Computed values

NiZrSi (#62) was studied in r²SCAN, where its elongation ratio of the Wulff shape equals 1.05, its Wulff shape flatness equals 1.05, its Wulff area fraction of the main facet family equals 22 %, its weighted surface energy of the Wulff shape equals 2.18 J m-2, its E_form (5 nm NP) equals -0.681 eV per atom and its sphericity Ψ of the equilibrium particle shape equals 0.95.
Within r²SCAN, Nb3SbTe3 (P63/m) is found to have an elongation ratio of the Wulff shape of 1.11, a Wulff shape flatness of 1, a weighted surface energy of the Wulff shape of 0.66 J m-2, an E_form (5 nm NP) of -0.363 eV per atom and a sphericity Ψ of the equilibrium particle shape of 0.93.
Within r2SCAN+rVV10, Nd4GeSe3 (#139) is found to have an elongation ratio of the Wulff shape of 1.04, a Wulff shape flatness of 1, a weighted surface energy of the Wulff shape of 0.81 J m-2, an E_form (5 nm NP) of -1.753 eV per atom and a sphericity Ψ of the equilibrium particle shape of 0.82.
In2AsP (#115) was studied in r2SCAN+rVV10, where its elongation ratio of the Wulff shape equals 1, its Wulff shape flatness equals 1, its Wulff area fraction of the main facet family equals 66 %, its weighted surface energy of the Wulff shape equals 0.77 J m-2, its E_form (5 nm NP) equals -0.183 eV per atom and its sphericity Ψ of the equilibrium particle shape equals 0.91.
Within r²SCAN, CaZrGe2O7 (C2) is found to have an elongation ratio of the Wulff shape of 1.069.
Within r2SCAN+rVV10, Zr6CdN4 (#63) is found to have an elongation ratio of the Wulff shape of 1.02, a Wulff shape flatness of 1.037, a Wulff area fraction of the main facet family of 38 %, a weighted surface energy of the Wulff shape of 1.95 J m-2, an E_form (5 nm NP) of -1.250 eV per atom and a sphericity Ψ of the equilibrium particle shape of 0.91.
CoFe3 (#123) was studied in r²SCAN, where its elongation ratio of the Wulff shape equals 1.003, its Wulff shape flatness equals 1, its weighted surface energy of the Wulff shape equals 2.75 J m-2, its E_form (5 nm NP) equals 0.115 eV per atom and its sphericity Ψ of the equilibrium particle shape equals 0.98.
Within r²SCAN, ScSnO (P4/nmm) (remark: with most of the surface rearranged) is found to have an elongation ratio of the Wulff shape of 1, a Wulff shape flatness of 1.61, a Wulff area fraction of the main facet family of 100 %, a weighted surface energy of the Wulff shape of 0.25 J m-2, an E_form (5 nm NP) of -2.093 eV per atom and a sphericity Ψ of the equilibrium particle shape of 0.80.
Within r²SCAN, NiLaSrO4 (#107) is found to have an elongation ratio of the Wulff shape of 1, a Wulff shape flatness of 1.255, a Wulff area fraction of the main facet family of 33 %, a weighted surface energy of the Wulff shape of 1.13 J m-2, an E_form (5 nm NP) of -2.534 eV per atom and a sphericity Ψ of the equilibrium particle shape of 0.92.
Within r²SCAN, Hf5Sc (#189) is found to have an elongation ratio of the Wulff shape of 1.08, a Wulff shape flatness of 1, a Wulff area fraction of the main facet family of 42 %, a weighted surface energy of the Wulff shape of 1.90 J m-2, an E_form (5 nm NP) of 0.328 eV per atom and a sphericity Ψ of the equilibrium particle shape of 0.96.
Within r2SCAN+rVV10, BiCsGeS4 (#14) is found to have an elongation ratio of the Wulff shape of 1.18, a Wulff shape flatness of 1.25, a Wulff area fraction of the main facet family of 31 %, a weighted surface energy of the Wulff shape of 0.28 J m-2, an E_form (5 nm NP) of -0.725 eV per atom and a sphericity Ψ of the equilibrium particle shape of 0.86.
Within r2SCAN+D4, Ge2Te (#63) is found to have an elongation ratio of the Wulff shape of 1.18, a Wulff shape flatness of 3.31, a Wulff area fraction of the main facet family of 64 %, a weighted surface energy of the Wulff shape of 0.31 J m-2, an E_form (5 nm NP) of 0.096 eV per atom and a sphericity Ψ of the equilibrium particle shape of 0.71.